Computed values

When hole carriers in Ba3Sr2Si2N6 (C2/c) is calculated with r2SCAN with spin–orbit coupling, the largest ratio of power factor to scattering time at 300 K is 8.7 ×10¹⁰ W/(m K² s), the largest ratio of power factor to scattering time at 600 K is 16 ×10¹⁰ W/(m K² s) and the largest ratio of power factor to scattering time at 900 K is 18 ×10¹⁰ W/(m K² s).
When Cu2CdGeTeSe3 (Cm) is calculated with GW (G0W0@HSE06), the calculated Eg^dir is 1.05 eV, the calculated fundamental gap including spin–orbit effects is 0.99 eV and the calculated spin-orbit-corrected direct band-gap energy is 0.99 eV.
We ran r²SCAN on the 193Ir nuclear gamma resonance (NGR) spectrum of Sc8IrSn2 (C2/m) and found that its Ir quadrupole splitting is 1.80 mm/s, its Ir-site Vzz is 11.7 ×10²¹ V/m² and its Ir quadrupolar asymmetry parameter ηQ is 0.06.
When CeAuSn (P63/mmc) is calculated with r²SCAN, the number of electrons in occupied 5d states per Ce atom is 2.0, the occupied Ce 5d band centre relative to EF is -2.64 eV, the number of electrons in occupied 4f states per Ce atom is 1.2, the occupied Ce 4f band centre relative to EF is -0.71 eV, the number of electrons in occupied 5d states per Au atom is 9.6 and the occupied Au 5d band centre relative to EF is -5.15 eV.